Formula	Method	Remark	Thermochemical onset at 0 K [eV]
gas-phase dissociative electron attachment e⁻ + AsH(OiPr)2 → As(OiPr)2⁻ + H	r²SCAN-D4//ωB97X-D3(BJ)	not checked against measurements	1.88